DFT results

formula & case & functional & remark & energy released on relaxing charge state 0 from the equilibrium geometry of charge state -1 to its own [eV] & energy released on relaxing charge state -1 from the equilibrium geometry of charge state 0 to its own [eV] \\
\hline
m-hafnia & vacant Hf site, spin magnetic moments of 0 and 1 μB in charge states 0 and -1, respectively & DD-r2SCAN & a lower electronic state was found; such values missed their lab check & 2.53 & 4.17 \\